Computed values

compound; space group; system; theory; remark; E_surf [J/m²]; lab value
CoGa5Zr; No. 123; (112)-oriented surface, spin polarisation off; r2SCAN+rVV10; -; 1.31; -
La3Zn11; No. 71; (101)-oriented surface; r2SCAN+rVV10; -; 1.33; -
In2Se3Th; No. 11; (10-1)-oriented surface; r2SCAN+rVV10; -; 0.18; -
As2Ga4SSn; No. 121; (110)-oriented surface; r2SCAN+rVV10; -; 0.74; -
In; No. 225; (111)-oriented surface; r2SCAN+rVV10; -; 0.50; In (I4/mmm): mean surface energy = 0.674 J/m² (high temperature, near melting point)
marcasite-type N2Ru; -; (001)-oriented surface; r2SCAN meta-GGA; -; 1.49; -
As3Cd2Ge2P; No. 5; (30-1)-oriented surface; r2SCAN+rVV10; -; 0.76; -
Ba2HfTiO6; P4mm; (310) surface; r2SCAN+rVV10; -; 1.60; -
Ho3Tl5; No. 63; (100)-oriented surface; r2SCAN meta-GGA; -; 0.85; -
hexagonal Si2Y; -; (11-20)-oriented surface; r2SCAN meta-GGA; -; 0.64; -
Sr2MnSi2O7; P-421m; (102) surface; r2SCAN meta-GGA; perhaps lowered by a distortion; 1.03; -
S5Sb2Te; No. 59; (120)-oriented surface; r2SCAN+rVV10; perhaps lowered by a distortion; 0.26; -